With PET-OMat-S (machine-learned potential), we obtain for Ti2Al3Co3 in R-3m, #166 a lowest Γ-point phonon frequency excluding acoustic modes (imaginary reported as negative) of 115.0 cm-1.
Calculations on Au2Cu2O3 in I4_1/amd, #141 with MACE-MPA-0 (machine-learned potential) yield a lowest Γ-point phonon frequency excluding acoustic modes (imaginary reported as negative) of 41.76 cm-1.
With PBEsol, we obtain for LiAuF2 in R-3m, #166 a lowest Γ-point phonon frequency excluding acoustic modes (imaginary reported as negative) of 120.6 cm-1.
With PET-OMat-S (machine-learned potential), we obtain for Ta7Mo in I4/mmm a lowest Γ-point phonon frequency excluding acoustic modes (imaginary reported as negative) of 88.15 cm-1.